Calculated properties

* tetragonal GeLaZn2 [P4/mmm]: r2SCAN imaginary dielectric function ε_2 (interband only) at 3 eV 8.6, imaginary dielectric function ε_2 (interband only) at 5 eV 6.2
* hexagonal Al4MgSr [P6/mmm]: r2SCAN 3p orbital population per Al atom (occupied states) 2.5, band center ε_3p − E_F of occupied Al states -2.81 eV
* monoclinic AlAsGa2Te3 [Cm]: r2SCAN+rVV10 E_f -0.43 eV/atom
* tetragonal Rh4Sb3SnSr2 [P-4m2]: r2SCAN mean Bader charge on strontium atoms 1.41 e, mean Bader charge on rhodium atoms -0.80 e, mean Bader charge on tin atoms 0.35 e, mean Bader charge on antimony atoms 0.01 e
* Ni3Al [Pmmn]: r2SCAN D(E_F) 0.87 per eV per atom
* monoclinic Br4CuNa [P21/c]: r2SCAN+rVV10 energy above the convex hull 64 meV per atom, cohesive energy (E_coh) 2.61 eV/atom, density ρ 4.21 g cm⁻³
* Zr4CuZn [I422]: r2SCAN reflectivity at 450 nm 53 %, reflectivity at 550 nm 59 %, reflectivity at 633 nm 64 %, reflectivity at 650 nm 65 %
* cubic S4SiTe4V4 [F-43m]: r2SCAN pressure derivative of the band gap -30.2 meV/GPa, calculated volume deformation potential of the band gap a_V 1.25 eV, calculated rate of change of the minimum vertical gap with the natural logarithm of volume 0.82 eV, logarithmic derivative of the magnetic moment with respect to volume 1.36, bulk modulus −V(∂P/∂V) 41.5 GPa
* rhombohedral Cr6LaS8 [R-3]: r2SCAN bulk modulus B 67 GPa
* tetragonal Co3Pt12Rh [P4/mmm]: r2SCAN d_NN(Co–Pt) 2.72 Å, first-neighbor distance r(Pt–Pt) 2.73 Å, d_NN(Rh–Pt) 2.74 Å
* monoclinic AsHK2Sn [P21/m], Mössbauer signal from 119Sn nuclei: r2SCAN+rVV10 isomeric shift of Sn referred to CaSnO3 or SnO2 2.17 mm/s, Sn Mössbauer ΔE_Q 1.53 mm/s, EFG V_zz (Sn) -18.3 ×10²¹ V/m², asymmetry parameter η of the Sn EFG tensor 0.18
* Ba2YbBiO6 [R-3]: r2SCAN electron density-of-states effective mass 7.6 m₀, conduction band effective density of states N_c at 300 K 5.2e+20 per cm³, splitting between the lowest CB and the next like-spin CB 1.13 eV, m_h* 3.2 m₀, hole density-of-states effective mass 4.5 m₀, effective density of states in the valence band at 300 K 2.4e+20 per cm³
* tetragonal Bi5Sr2Zn [I4mm]: r2SCAN+rVV10 ρ × λ (worst axis) 21.9 ×10⁻¹⁶ Ω m²
* monoclinic F5VZn [C2/c]: HSE06 largest magnitude of the magnetisation integrated over one V-centred atomic sphere 1.52 μ_B
* monoclinic ordered GaTeI0.5Br0.5 [Cm]: r2SCAN+rVV10 E_f -0.53 eV/atom
* fluorite-type LuH2 [Fm-3m]: r2SCAN imaginary dielectric function ε_2 (interband only) at 0.5 eV 0.00, imaginary dielectric function ε_2 (interband only) at 0.75 eV 0.00, imaginary dielectric function ε_2 (interband only) at 1 eV 0.00, imaginary dielectric function ε_2 (interband only) at 1.25 eV 0.00, imaginary dielectric function ε_2 (interband only) at 1.5 eV 0.00, imaginary dielectric function ε_2 (interband only) at 2 eV 0.00